PET-OMat-S (machine-learned potential) predicts that Sn5SSe3Te (R3m) has a lowest zone-centre optic mode frequency (negative when imaginary) of 27.06 cm-1.